Simulation summary

1. Si dangling-bond defect backed by Ge, O and Si, one each, near the interface of HfO$_2$/SiO$_2$ on Si$_{0.5}$Ge$_{0.5}$(001) strained to Si, 0.4 Å into the Si0.5Ge0.5 from interface 4, the lower (001) face of Si0.5Ge0.5 against SiO2, total charge 0, reaction: Si• + H2O → Si-OH + H: RPBE (remark: one path at one site in one model; the released atom ends up bonded, not free; more than one step, with one saddle converged; not checked against measurements) energy of the transition state relative to the neutral dangling bond alone and H2O in the gas 0.50 eV